Computed values

trigonal MoN2Ti in P3m1 was studied in DFT (PBEsol), where its electronic density of states near the Fermi level (within about 0.4 eV) equals 0.485 states/eV per atom, its near-EF spin polarization equals 3.97 % and its maximum site-projected spin moment equals 0.514 μB.
Within DFT (PBE), orthorhombic AlO6Pb2Ta in Pmm2 (on the lattice of ScPb2TaO6) (remark: doubtful) is found to have a hole effective mass mh* harmonically averaged over directions of 0.756 m_e.